Simulation summary

| Compound | Space group | Case | Theory | Result |
|---|---|---|---|---|
| Sn<sub>3</sub>S<sub>4</sub>Se<sub>2</sub> | R3 | two-dimensional structure, 2 monolayers | MS-PBEl | hole effective mass (harmonic mean over directions) 0.546 m₀ |
| ordered SnAs<sub>0.8</sub>P<sub>0.2</sub>(100) surface | I4/mmm | slab thickness = 4.0 Å | DFT (PBEsol) | surface formation energy 0.46 J/m² |